First-principles data

When threefold-coordinated Si atom bonded to two N and one O, close to the Si4O5N2/Si(001) interface (1.9 Å into the amorphous Si4O5N2 from interface 1, total charge 0, reaction: Si• + HCl → Si-Cl + H) is calculated with r2SCAN + transition-state theory with a kT/h prefactor (remark: one path at one site in one model; an end point may not be fully relaxed; not checked against measurements), the log10 of the zero-point-corrected forward rate per second (at 125 °C) is 4.1, the log10 of the zero-point-corrected forward rate per second (at 400 °C) is 7.9, the log10 of the zero-point-corrected reverse rate per second (at 125 °C) is 6.4 and the log10 of the zero-point-corrected reverse rate per second (at 400 °C) is 9.3.